Calculated properties

Q: What does r2SCAN+rVV10 give for the reaction WF6 → WF5* + F* (dissociative adsorption) on monolayer MoS2, with one top S in 16 missing (1.40 nm² cell)?
A: The W–S distance for the bond formed in the reaction, in the product is 2.61 angstrom and the F–Mo distance for the bond formed in the reaction, in the product is 2.13 angstrom.